According to HSE, monoclinic ordered Ta₀.₂₅Nb₀.₇₅As₀.₅P₀.₅ in Cm has a calculated energy band gap of 0.00 eV.
At the HSE06@PBE level, orthorhombic indium aluminum arsenide InAl₂As₃ in C222 (+0.8% uniaxial strain along [010]) shows a calculated energy band gap of 1.78 eV.
At the HSE level, rhombohedral barium niobium vanadium oxide BaNb₂V₂O₁₁ in R-3m shows a calculated energy band gap of 3.49 eV.
According to HSE, trigonal HfZr₂S₃Se₃ in P3m1 (-4.5% uniaxial strain along [11-20]) has a calculated energy band gap of 0.69 eV.
According to PBE+D3, trigonal ordered ZnS₀.₅Se₀.₅ in P3m1 (at 1 GPa) has a calculated energy band gap of 1.59 eV.
At the GGA-PBEsol level, trigonal GeSi₅C₆ in P31m shows a calculated energy band gap of 2.21 eV.
At the r²SCAN level, orthorhombic NbWCSi in Pmm2 shows a calculated energy band gap of 0.00 eV.
According to r2SCAN+rVV10, AuTeI in P21/c has a calculated energy band gap of 0.95 eV. When AuTeI (P21/c) is measured, the optical gap is 0.9 eV (approximate value, spectral reflectance).
According to GGA-PBEsol, Nb4CN3 in P-3m1 (+1.5% uniaxial strain along [0001]) has a calculated energy band gap of 0.00 eV.
According to DFT-LDA, MgSnO2 in P4mm has a calculated energy band gap of 1.37 eV.
According to GGA-PBE, tetragonal ordered Hf₀.₇₅Zr₀.₂₅O₂ in I-42m (-1% biaxial strain in the (001) plane) has a calculated energy band gap of 4.52 eV.
According to r²SCAN, tetragonal strontium titanium tin oxide Sr₂TiSnO₆ in I4/m (+2.4% biaxial strain in the (001) plane) has a calculated energy band gap of 3.07 eV.
At the GGA-PBEsol level, Ag3Sb in Pmm2 (-0.8% uniaxial strain along [100]) shows a calculated energy band gap of 0.00 eV. When unstrained Ag3Sb (phase not stated) is measured, the band gap is 0 eV (metallic, no gap).
According to r2SCAN+D3(BJ), rhombohedral indium gallium oxide InGaO₃ in R-3c has a calculated energy band gap of 2.20 eV. Experiment gives InGaO3 (β-Ga2O3 type, C2/m) a band gap of 3.3 eV (approximate).
According to LDA (VWN), MnRhCd2 in Fm-3m (at 4.5 GPa) has a calculated energy band gap of 0.00 eV.
At the GGA-PBEsol level, orthorhombic copper zinc oxide CuZn₇O₈ in Amm2 shows a calculated energy band gap of 0.00 eV.